First-principles data

* gaseous RuBr3, name: ruthenium tribromide: G0W0@ωB97X-D3(BJ)//ωB97X-D3(BJ) (remark: not checked against measurements) binding energy of occupied level 13, counted from the highest, with levels of like energy grouped 12.5 eV, binding energy of occupied level 14, counted from the highest, with levels of like energy grouped 13.0 eV, binding energy of occupied level 15, counted from the highest, with levels of like energy grouped 13.1 eV, binding energy of occupied level 16, counted from the highest, with levels of like energy grouped 13.4 eV, binding energy of occupied level 17, counted from the highest, with levels of like energy grouped 13.4 eV, binding energy of occupied level 18, counted from the highest, with levels of like energy grouped 14.1 eV
* HfSiO4 (I41/amd), aluminum–boron defect pair (Al(Si)–B(Si)), ground-state configuration in each charge state: HSEsol (remark: not checked against measurements) lowest eigenvalue of the elastic dipole tensor in charge state 0 (positive for lattice expansion) -2.6 eV, intermediate principal elastic dipole component, charge 0 (sign convention: positive = expansive) 8.9 eV, elastic dipole tensor, max. principal value (q = 0, > 0 for expansion) 10.0 eV
* AlN(0001) with 3/4 ML of F (1 ML = one per top-layer Al atom), O atom (bonded to C, and to Al of the surface) of intact adsorbed acetylacetone (enol), areal coverage of 1.00 per square nanometer: r2SCAN ΔSCF on r2SCAN+rVV10 geometries (remark: not checked against measurements; the slab has an unscreened polarization field; a bond of the surface opens) O 1s XPS chemical shift from O bound to C in gas-phase acetylacetone (Hacac) 1.40 eV, initial-state part of the O 1s shift (relative to O bonded to C in gaseous Hacac) 2.51 eV, O 1s CLS, final-state (screening) term, relative to O bonded to C in gaseous Hacac -1.11 eV
* clean InN(10-10), reaction NH2N(CH3)2(g) → NH2* + N(CH3)2* (dissociative adsorption; NH2 goes to the In atom and N(CH3)2 to the N atom) at two bonded surface atoms (bare In and bare N), 1.61 nm² cell: HSE06-D3(BJ)//r2SCAN+rVV10 (remark: r2SCAN+rVV10 missed its lab check on barriers; a carrier lies partly on the slab's underside; a higher saddle may lie on the way; its electronic state is in doubt) energy barrier measured from the adsorbed state 2.80 eV, relative energy of the transition state (zero = separated reactants) 0.79 eV, reverse barrier height E_b,rev 3.03 eV
* the aqueous cleavage of the Ge-Ge bond of GeH(GeH3)(OH)-GeH3 (a cluster model of germanium) by NH2O⁻, 3 further explicit waters, etchant at 1 mol/L, associative path: LC-ωPBE-D3(BJ)/SMD//B3LYP-D4 (remark: this method missed its lab check; the change with temperature is unreliable; ωB97M-V's barriers for Ge and SiGe are far above those from measured etch rates) log10 of the per-bond transition state theory rate in s⁻¹ at 80 °C in 1 M etchant -0.7
* 4H-SiC (P63mc), beryllium–chlorine defect pair (Be(Si)–Cl(C)), hk configuration, C(h) and Si(k) sites, total magnetic moment 1 μ_B for q = 0 and 0 μ_B for q = -1: DFT-HSE06 (remark: depends on the cell's size; such values missed their lab check) emission bandwidth at 0 K for hole capture by a center of charge -1 0.48 eV
* binding of neutral C10H16N2O8 to [NbO(OH)3(H2O)2] in water yielding [NbO(C10H13N2O8)(H2O)] and 4 H2O, ligand, in any protonation state: ethylenediaminetetraacetate: PBE0-D3(BJ)/SMD//B3LYP-D4 with no outer waters (remark: not checked against measurements, and ωB97M-V/SMD's mean absolute error on binding constants is 9.3 log units) log_10 K (25 °C) 15.5
* hydroxylated (101) face of α-cristobalite SiO2 with 4.9 OH nm⁻² present as single silanols, band of the O-H stretch of weakly hydrogen-bonded OH bonded to Si (the higher in wavenumber of 2 such; one mode per cell) at the reacting site before the step Ga-O-H* + HfCl4 → Ga-O-HfCl3* + HCl (earlier: GaMe3 binds at O-H and loses Me as CH4, then H2O replaces the grafted group's Me with OH, releasing CH4 (twice)), in-plane cell area of 1.6 nm²: DFT-PBEsol (remark: such values missed their lab check in r2SCAN+rVV10; another conformer than in r2SCAN+rVV10) harmonic wavenumber 3603 cm⁻¹